First-principles data

Crystal  Space group  System  Theory  Remark  Result
SnAg2MgSe4  I-42m  -  r²SCAN  -  mean electron effective mass 0.10 m_e
AlBN2  P-4m2  +1.5% biaxial strain in the (110) plane, other dimensions held  HSE  -  calculated band gap 4.43 eV
OsOCl2  Immm  -  vdW-DF-cx  -  lowest optical phonon at the zone centre (negative if imaginary) 143.0 cm⁻¹
Bi2SrO4  R-3m  +4.5% uniaxial strain along [11-20], other dimensions held  PBEsol+D3(BJ)  -  energy relative to the unstrained cell 14.86 meV/atom; uniaxial stress, positive in tension 5.426 GPa
ordered Cd0.5Zn0.5Te  Pmm2  +2% biaxial strain in the (001) plane  HSE  -  lattice constant a 4.568 Å; lattice constant b 4.568 Å; lattice constant c 18.73 Å; density 5.518 g/cm³; mean distance to the nearest neighbour 2.745 Å; shortest distance from Te to its first shell of neighbours 2.701 Å
Al2Rh3Ba  P6/mmm  -  SevenNet-0 (machine-learned potential)  without LO-TO splitting  highest zone-center phonon frequency 350 cm-1
Zr2HfLuN  P4/mmm  -  GGA-PBEsol  -  resistivity times mean free path, ρλ (in the basal plane) 10.84 10⁻¹⁶ Ω m²; resistivity times mean free path, ρλ (along c) 13.25 10⁻¹⁶ Ω m²; Poisson's ratio (Hill average) 0.273; longitudinal speed of sound in a polycrystal 4.766 km/s; transverse speed of sound in a polycrystal 2.664 km/s; elastic Debye temperature 332.6 K
RbK3Ag4Se4  I4mm  -  GGA-PBEsol  -  formation energy -0.64 eV/atom
Zr2Co2Cu  Immm  -  EAM (force field)  without LO-TO splitting  highest zone-center phonon frequency 316 cm-1
Al6Pt5Ru  C2/m  -  r²SCAN  -  density of states within about 0.4 eV of the Fermi level 0.320 states/eV per atom; highest zone-centre vibration of the computed cell 374.8 cm⁻¹
Ga3AlAs3Bi  R3m  -  HSE  -  calculated band gap 0.00 eV
PbNa2GeSe4  Cm  -  BLYP  -  hole mass (harmonic mean over directions) 0.794 m_e
Z-phase CrTaN  -  +0.5% biaxial strain in the (100) plane  GGA-PBEsol  -  density of states within about 0.2 eV of the Fermi level 0.342 states/eV per atom; energy relative to the unstrained cell 0.963 meV/atom; mean in-plane stress, positive in tension 2.797 GPa
AlZn3ScO6  R3m  -  GW (G0W0 from PBEsol)  -  calculated smallest direct gap 3.922 eV
Al3Pd4  Immm  -  GGA-PBEsol  -  calculated band gap 0.00 eV
AgZnVSO3  P1  -  r2SCANh  -  calculated smallest direct gap 2.689 eV
ordered ZnSe0.25Te0.75  Cmmm  -  r2SCAN+SOC  -  density of states within about 0.2 eV of the Fermi level 0.367 states/eV per atom
NiCuAg8  Cmmm  -  GGA-PBEsol  -  lowest optical phonon at the zone centre (negative if imaginary) 73.52 cm⁻¹
Co3AlCa4O10  Cm  -  HSE  -  density of states within about 0.4 eV of the Fermi level 0.055 states/eV per atom; spin polarisation near the Fermi level 65.86 %; largest spin moment on one atom 2.959 μB
Sn2TiS4Se2  P-3m1  -  rVV10  -  lowest optical phonon at the zone centre (negative if imaginary) -94.83 cm⁻¹
ordered GaP0.2As0.6Sb0.2  Imm2  -  LDA  -  volume 22.7 Å³/atom
Co2SbAsO2  P21  -  HSE  -  lowest optical phonon at the zone centre (negative if imaginary) 135.9 cm⁻¹
Sn2CGe  P-4m2  -  LDA  -  density of states within about 0.2 eV of the Fermi level 0.030 states/eV per atom
ordered BeHg0.5Zn0.5Se2  Cm  -  DD-RSH-CAM  -  calculated smallest direct gap 2.452 eV
PtPd2TcO6  Cmmm  -  HSE  -  formation energy -0.46 eV/atom
ZrNiCuAl  F-43m  -0.75% biaxial strain in the (001) plane  EAM (force field)  -  lowest optical phonon at the zone centre (negative if imaginary) 160.2 cm⁻¹
PbSn2Au3  R32  -  LDA  -  density of states within about 0.4 eV of the Fermi level 0.350 states/eV per atom
MgSiO3 (magnesium metasilicate)  Ibam  -  TASK  -  mean electron effective mass 0.53 m_e
In5N2PSbAs  Cm  -  r²SCAN  -  lowest optical phonon at the zone centre (negative if imaginary) 41.11 cm⁻¹
Al3P2As  P3m1  -  GFN1-xTB (tight binding)  -  shear modulus (Hill average) 34.44 GPa; Young's modulus (Hill average) 88.65 GPa; elastic constant C11 123.4 GPa; elastic constant C12 46.51 GPa; elastic constant C13 38.39 GPa; elastic constant C33 131.3 GPa
Au3Nb  P4/nmm  -  GGA-PBEsol  -  volume 17.3 Å³/atom
ordered BaGaTa0.5Nb0.5O5  P-1  -  MACE-MPA-0 (machine-learned potential)  -  formation energy -2.74 eV/atom